Computed values

We ran PET-OMat-S (machine-learned potential) on gallium (I-43d) and found that its energy relative to the Cmce phase is 30.81 meV per atom.

When SnBi (I-4m2) is calculated with DFT (PBEsol) (remark: doubtful: it includes the strain energy of another functional's geometry), the energy relative to the Cmce phase is 12.98 meV per atom.